Computed values

PBEsol gives migration of Pt atoms through the bulk ruthenium lattice (remark: the same calculation in r2SCAN missed its lab check) an activation energy for migration of the Pt–vacancy pair on Ru sites of 2.51 eV.